Germanium incorporated on the tin sublattice in CaSnS₂ in #129 (1 in 8) was studied in hybrid DFT (HSE06), where its lattice constant a equals 4.057 Å, its lattice constant c equals 11.57 Å, its average distance from the impurity site to the 6 nearest atoms equals 2.828 Å and its per-atom volume change ΔV/V0 equals -1.301 %.

Cadmium incorporated on the thallium sublattice (3-fold site) in Tl₃NbO₄ in #44 (1 in 12) was studied in DFT (r2SCAN), where its lattice constant a equals 6.155 Å, its cell length b equals 8.369 Å, its lattice constant c equals 6.639 Å, its average distance from the impurity site to the 3 nearest atoms equals 2.287 Å and its per-atom volume change ΔV/V0 equals -0.216 %.

Within DFT (r2SCAN), Al2PSb in R3m is found to have a lattice constant a of 4.117 Å and a lattice constant c of 40.50 Å.

Mn₃Zn₂Ga₂ in #12 was studied in DFT-PBEsol, where its lattice constant a equals 8.995 Å, its cell length b equals 3.498 Å, its lattice constant c equals 5.874 Å, its calculated density equals 7.857 g/cc, its average nearest-neighbor distance ⟨dNN⟩ equals 2.536 Å and its lattice parameter β (conventional cell) equals 95.84 degrees.

Within DFT (r2SCAN), LaYGa2Al2 in P-3m1 is found to have a lattice constant a of 4.295 Å and a lattice constant c of 8.660 Å.

Within DFT (r2SCAN), In₃AlN₂P₂ in #6 is found to have a lattice constant a of 6.193 Å, a cell length b of 3.716 Å, a lattice constant c of 7.264 Å, a calculated density of 4.618 g/cc, an average nearest-neighbor distance ⟨dNN⟩ of 2.151 Å and an average distance between P and its 4 nearest neighbours of 2.503 Å.

Within DFT (r2SCAN), epsilon-FeSi-type NiSi is found to have a lattice constant a of 4.465 Å.

Manganese incorporated on the niobium sublattice in Ba₂LaNbO₆ in #12 (1 in 4) was studied in DFT (r2SCAN), where its lattice constant a equals 10.46 Å, its cell length b equals 6.056 Å, its lattice constant c equals 6.135 Å, its average distance from the impurity site to the 6 nearest atoms equals 1.909 Å and its per-atom volume change ΔV/V0 equals -1.757 %.

Within DFT-PBEsol, manganese incorporated on the chromium sublattice in CrTi₃TaC₅ in #160 (1 in 4) is found to have a lattice constant a of 3.046 Å, a lattice constant c of 36.54 Å, an average distance from the impurity site to the 6 nearest atoms of 2.063 Å and a per-atom volume change ΔV/V0 of -0.204 %.

Sr₃PtSn₃ in #2 was studied in DFT (r2SCAN), where its lattice constant a equals 4.825 Å, its cell length b equals 6.389 Å and its lattice constant c equals 15.09 Å.

Palladium incorporated on the cadmium sublattice in wurtzite CdTe (1 in 18) was studied in DFT (r2SCAN), where its lattice constant a equals 4.595 Å, its lattice constant c equals 7.605 Å, its average distance from the impurity site to the 4 nearest atoms equals 2.661 Å and its per-atom volume change ΔV/V0 equals -1.469 %.

Within DFT (r2SCAN), Ge substituting for In in AuIn2 in Fm-3m (1 in 16) is found to have a lattice constant a of 6.556 Å, an average distance from the impurity site to the 4 nearest atoms of 2.789 Å and a per-atom volume change ΔV/V0 of -0.817 %.

Ag substituting for Cd (site 2 of 2) in Cd3Hg2Se5 in Cm (1 in 9) was studied in DFT (r2SCAN), where its lattice constant a equals 7.518 Å, its cell length b equals 21.70 Å, its lattice constant c equals 4.334 Å, its average distance from the impurity site to the 4 nearest atoms equals 2.610 Å and its per-atom volume change ΔV/V0 equals -0.757 %.

LaScSn₆ in #123 was studied in DFT (r2SCAN), where its lattice constant a equals 4.781 Å and its lattice constant c equals 9.088 Å.

Sb substituting for Te (next to 1 Ag and 2 In) in AgIn5Te8 in P-42m (1 in 16) was studied in DFT (r2SCAN), where its lattice constant a equals 6.247 Å, its lattice constant c equals 12.85 Å, its average distance from the impurity site to the 3 nearest atoms equals 2.783 Å and its per-atom volume change ΔV/V0 equals -0.521 %.

Zirconium incorporated on the lithium sublattice in ferroelectric LiNbO₃ in #161 (1 in 8) was studied in DFT (r2SCAN), where its lattice constant a equals 5.205 Å, its lattice constant c equals 13.96 Å, its average distance from the impurity site to the 6 nearest atoms equals 2.122 Å and its per-atom volume change ΔV/V0 equals 3.205 %.

Tellurium incorporated on the iodine sublattice in H₄NI in #129 (1 in 8) was studied in r2SCAN+D3(BJ), where its lattice constant a equals 6.161 Å, its lattice constant c equals 4.250 Å, its average distance from the impurity site to the 4 nearest atoms equals 2.563 Å and its per-atom volume change ΔV/V0 equals 0.571 %.

FePd₃ in #194 was studied in DFT (r2SCAN), where its lattice constant a equals 5.493 Å and its lattice constant c equals 4.405 Å.

Within DFT (r2SCAN), indium incorporated on the tin sublattice in CaMn₂SnO₆ in #146 (1 in 4) is found to have a lattice constant a of 5.279 Å, a lattice constant c of 14.02 Å, an average distance from the impurity site to the 6 nearest atoms of 2.193 Å and a per-atom volume change ΔV/V0 of -1.800 %.

In₃Ga₄AlSb₈ in #8 was studied in DFT (r2SCAN), where its lattice constant a equals 7.715 Å, its cell length b equals 4.454 Å and its lattice constant c equals 29.26 Å.

P substituting for Te (site 4 of 4) in a sheet of ZrTiSe2Te2 (1 in 12) was studied in DFT (r2SCAN), where its lattice constant a equals 3.762 Å, its cell length b equals 13.13 Å, its thickness excluding van der Waals radii equals 3.730 Å, its average distance from the impurity site to the 3 nearest atoms equals 2.449 Å and its relative variation of the area per atom equals -0.806 %.

Within DFT-PBEsol, germanium incorporated on the tin sublattice (site 3 of 3) in ScMn₆Sn₆ in #191 (1 in 18) is found to have a lattice constant a of 5.308 Å, a lattice constant c of 8.783 Å, an average distance from the impurity site to the 14 nearest atoms of 3.035 Å and a per-atom volume change ΔV/V0 of -0.840 %.

VWGeSi3 in Amm2 was studied in DFT (r2SCAN), where its lattice constant a equals 4.521 Å, its cell length b equals 4.536 Å and its lattice constant c equals 7.878 Å.

ZrVCo₄ in #216 was studied in DFT (r2SCAN), where its lattice constant a equals 6.787 Å.